compound & symmetry & theory & heat of formation [eV per atom] \\
\hline
YScSn & P4/nmm, #129 & LDA & -0.72 \\
ZnPbAs$_2$ & R3m, #160 & GGA-PBEsol & 0.03 \\
CaAl$_2$Bi$_2$ & R$\bar{3}$m, #166 & r²SCAN & -0.33 \\
Re$_4$CoNiSn$_6$ & Immm, #71 & SevenNet-0 (machine-learned potential) & 0.17 \\
TaV$_2$N$_3$ & P31m, #157 & r2SCAN+SOC & -0.93 \\
Ga3Al2P3As2 & Imm2 & N12 & -0.41 \\
Mg$_5$Cu & P$\bar{6}$2m, #189 & GGA-PBEsol & 0.03 \\
La$_2$Zr$_3$Zn$_2$ & R3m, #160 & HSE06 & -0.09 \\